At the PBEsol ΔSCF on r2SCAN+rVV10 geometries level, a surface Ru atom (bonded to 3 H and 9 Ru, and to Si of the adsorbate; 0.2 Å above the adsorbate-free surface's top heavy atom; one of 2 alike) beside intact adsorbed SiH3 on Ru(0001) with 1 ML of H in fcc sites (coverage 0.99 × 10¹⁴ cm⁻²) (remark: its lab check passed, but had no case like this; a bond of the surface opens) shows a Ru 3d5/2 BE (vs. EF, one-point calibration to experiment) of 279.97 eV and a Ru 3d5/2 CLS relative to the substrate component of -0.02 eV.